DFT results

* interstitial hydrogen near the HfO2/Ge(001) heterointerface, 1.4 Å into the amorphous HfO2 from interface 2, the lower (001) face of Ge against HfO2, bonded to 1 O at charge +1, bonded to 2 Hf at charge -1: TASK (remark: one site in one model; one charge is only metastable; includes a wider rearrangement of the stack; its depth differs with its charge; the same calculation in HSE06 missed its lab check) ε(+1/-1) − E_VBM, Ge 1.89 eV
* interstitial oxygen near the Al2O3/Ge(001) heterointerface, 0.6 Å into the Ge from interface 2, the lower (001) face of Ge against Al2O3, bonded to 2 Ge at charge 0, bonded to 1 Al + 2 Ge at charge -2: DFT-HSE06 (remark: one site in one model; one charge is only metastable; not converged with the cell's size; this method missed its lab check) ε(0/-2) − E_VBM, Ge 0.74 eV, separation of the Ge conduction-band bottom from the 0/-2 charge-state transition level, E_CBM − ε -0.07 eV, thermodynamic charge-state transition energy (0/-2) measured from the valence band top of amorphous Al2O3 2.99 eV, conduction band minimum of amorphous Al2O3 minus the (0/-2) charge transition level 2.45 eV
* interstitial hydrogen near the SiO2/Ge(001) heterointerface, bonded to 2 Ge (charge +1) or 1 Ge (charge -1), 7.2 Å into Ge from interface 2: DFT-HSE06 (remark: one site in one model; a metastable level; this method missed its lab check) ε(+1/0) − E_VBM, Ge 0.46 eV, separation of the Ge conduction-band bottom from the +1/0 charge-state transition level, E_CBM − ε 0.20 eV, thermodynamic charge-state transition energy (+1/0) measured from the valence band top of amorphous SiO2 4.21 eV, conduction band minimum of amorphous SiO2 minus the (+1/0) charge transition level 3.26 eV, ε(0/-1) − E_VBM, Ge 0.27 eV, separation of the Ge conduction-band bottom from the 0/-1 charge-state transition level, E_CBM − ε 0.40 eV
* interstitial H near the interface of GeO2 on Ge(001), 0.3 Å into the amorphous GeO2 from interface 1, bonded to 1 O at charge +1, bonded to 1 Ge at charge -1: DFT-HSE06 (remark: one site in one model; one charge is only metastable; includes a wider rearrangement of the stack; the H stays a proton, with its electrons on the stack's own atoms; not converged with the cell's size; this method missed its lab check) ε(+1/0) − E_VBM, Ge 1.20 eV, separation of the Ge conduction-band bottom from the +1/0 charge-state transition level, E_CBM − ε -0.54 eV, thermodynamic charge-state transition energy (+1/0) measured from the valence band top of amorphous GeO2 4.75 eV, conduction band minimum of amorphous GeO2 minus the (+1/0) charge transition level 0.44 eV, ε(0/-1) − E_VBM, Ge -0.09 eV, separation of the Ge conduction-band bottom from the 0/-1 charge-state transition level, E_CBM − ε 0.75 eV